gaseous Ir(OH)2⁻, triplet, anion of: dihydroxoiridium by ωB97X-D3(BJ) => net atomic charge of iridium in the Hirshfeld scheme -0.34 e, Hirshfeld group charge of each hydroxido ligand -0.33 e, Hirshfeld spin population ρ_spin(Ir) 1.68, Hirshfeld spin per OH ligand 0.16